Compound	Symmetry	System	Theory	Remark	Result
TiNb5Mo6	Immm	(001) surface, 13.5 Å film	HISS	-	density of electronic states g(E) within roughly 0.2 eV on either side of the Fermi level 0.757 states/eV per atom
Li6NCl3	P-3m1	Se substituting for Cl (site 1 of 2), 1 in 12	DFT-LDA	doubtful: the moment doesn't fit the electron count, so bands are partly filled on this k-mesh	total spin moment m_s of the cell 0.556 Bohr magnetons; highest spin magnetic moment among all atomic sites 0.048 Bohr magnetons
baddeleyite-type hafnia	-	substitutional Cd impurity at the Hf site, 12.5% Cd substitution	SCAN+rVV10	-	total spin moment m_s of the cell 2 Bohr magnetons; highest spin magnetic moment among all atomic sites 0.466 Bohr magnetons
Co2AlSi2	P-3m1	Au substituting for Al, 1 in 6	HSE06 hybrid DFT	doubtful: it includes the strain energy of another functional's geometry	substitution energy E_sub 2.78 eV
Ta3W2Ru	P4/mmm	(101) surface, 12.1 Å film	GGA-PBEsol	-	surface energy γ 3.49 J m-2
Mg2Si	Pnma	(001) surface, 12.0 Å film	EV93	-	workfunction 3.26 eV
Sc5Ag4Al	P4/mmm, No. 123	-	PET-MAD-S 1.6 (machine-learned potential)	without LO-TO splitting	highest optical phonon frequency at Γ 284 cm^-1
YZrGe	-	slab model of the (100) surface, thickness t ≈ 8 Å (ordered-cell indices), Tb substitution at the outermost Y sites	GGA-PBEsol	-	magnetization M 1.08 Bohr magnetons per atom